| Crystal | Symmetry | Method | Formation enthalpy [eV per atom] |
|---|---|---|---|
| double perovskite TaCrSr2O6 | - | r2SCAN+U | -3.2 |
| C22H34O4 | P-1, no. 2 | r2SCAN+rVV10 | -0.2 |